tetragonal Zn3Y2Ca (P4/mmm, No. 123); r2SCAN meta-GGA; reflectance at 450 nm 49 %; reflectance at 550 nm 46 %; reflectance at 633 nm 53 %; reflectance at 650 nm 54 %
hexagonal Hg4NaRb (P6/mmm, No. 191); r2SCAN meta-GGA; D(EF) 0.40 per eV per atom
hexagonal InAuS2 (P63/mmc, No. 194); r2SCAN meta-GGA; average electron effective mass 0.22 m0
Ba7Ir(BO3)6 (R-3); r2SCAN meta-GGA; ab-plane effective electron mass 26 m0; electron m* (∥ c) 39 m0
triclinic LiCsN2H4S2O6 (P-1, No. 2); r2SCAN meta-GGA; stiffness matrix element C24 2.6 GPa; stiffness matrix element C25 1.5 GPa; stiffness matrix element C26 2.1 GPa; stiffness matrix element C34 5.4 GPa; stiffness matrix element C35 -2.3 GPa; stiffness matrix element C36 2.4 GPa
tetragonal Ni2CaSi2 (P4/nmm, No. 129); r2SCAN meta-GGA; D(EF) 0.49 per eV per atom
orthorhombic Bi4Ba3Li4 (Immm, No. 71); r²SCAN+rVV10; fraction of incident sunlight absorbed by an opaque specimen 65 %; visible transmittance T_vis at a film thickness of 10 nm 38 %; width of the hyperbolic frequency range 0.14 eV; interband ε2 averaged over 800–2500 nm 2.3
trigonal Mn8Ta3Ti (P3m1, No. 156); r2SCAN meta-GGA; mean Bader charge on titanium atoms 1.29 e; mean Bader charge on tantalum atoms 0.54 e; mean Bader charge on manganese atoms -0.36 e